Simulation summary

formula, space group, case, method, remark, electron affinity χ [eV]
NiRb2Sb2, -, "thin film exposing the (100) face, ~7 Å thick, indexed on the ordered crystal's axes, outermost Sb replaced by Bi", DFT (PBEsol), -, 2.17
Ga2In3PAs4, Cm, "(010) slab, film 6.2 angstroms in thickness", DFT-LDA, -, 4.74
RhKCs2F6, Fm-3m, "(110) slab, film 9.6 angstroms in thickness", vdW-DF3-opt2, -, 2.84
Sr2ZrSnO6, P21/c, "(010) surface, 5.8 Å film", DFT (PBEsol), -, 2.21
MgBe2Te3, Cc, "(010) surface, 18.9 Å film", HSE06 hybrid DFT, -, 3.03
Ga2In3As3Sb2, Imm2, "(010) slab, film 6.5 angstroms in thickness", HSE06 hybrid DFT, -, 4.44
VMoWSe6, -, "neutral molybdenum on the selenium site (next to 2 Mo and 1 W) in a sheet, 27 atoms per supercell", r2SCAN meta-GGA, doubtful, 4.44
ZrNa2Cl6, R-3, "nanosheet, 3-layer stack", r2SCAN+D3(BJ), -, 4.26
Bi2Zn2Ca, P-3m1, "(10-11) slab, film 10.4 angstroms in thickness", r2SCAN meta-GGA, -, 3.53
Mo3W2S10, Cm, "nanosheet, 1L", vdW-DF-cx, -, 4.31
TlRbS, P3m1, "(11-20) slab, film 4.3 angstroms in thickness", r2SCAN meta-GGA, -, 1.56
AuLiH2, R-3m, "(11-20) slab, film 14.1 angstroms in thickness", HSE12, "doubtful: the k-points may have missed a band edge, or a crossing of bands", 3.63